formula & case & functional & remark & result \\
\hline
amorphous indium-zinc oxide (2:1 In:Zn) & O atom (neighbours In at 2.16 Å (which has 4 O), In at 2.18 Å (5 O), In at 2.21 Å (6 O), In at 2.21 Å (6 O); 2.53 Å from the defect) at an O vacancy holding one H (charge -1; as H on metal; the missing O was bonded to 3 In; nearest metals In at 1.7 Å, In at 2.3 Å, In at 2.5 Å, In at 3.0 Å and In at 3.0 Å) & r2SCAN ΔSCF & not checked against measurements; a learned potential made the glass; the structure isn't a minimum in HSE06; it may ionize in a larger cell; metals trap two of the electrons, and in HSE06 such forms are almost never as stable as charge +1; without the cell's charged background, about 0.2 eV higher per unit of positive charge & core-electron binding energy shift ΔCEBE of O 1s from the O mean in the defect-free film 0.11 eV \\
(0001)-oriented wurtzite-phase ZnO, surface-hydroxylated to 5.6 bridging OH groups/nm² & O atom (in HO2; bonded to O, and to 2 Zn of the surface) of the adsorbed product of the step OH* + H2O2 → OOH* + H2O, surface concentration Γ = 0.92 nm⁻² & PBEsol ΔSCF on r2SCAN+rVV10 geometries & not checked against measurements; the slab has an unscreened polarization field; the product may have lower forms; less sure, as electrons probably drifted into a level that the hole pulls down & O 1s core-level shift (CLS) referenced to the O with H and O as bonded neighbors in isolated gas-phase H₂O₂ -6.14 eV \\